rutile SnO2 (P4_2/mnm, No. 136), Al_Sn-V_O complex, charge +2, spin 1/2, about Cs symmetry, nucleus: Sn with 6 O at 2.04 to 2.10 Å, 4.91 Å from the atom with the most spin, mean of 2 alike; r2SCAN on HSE06 geometries; integrated spin magnetization in the atom's Voronoi volume: 0.000 electrons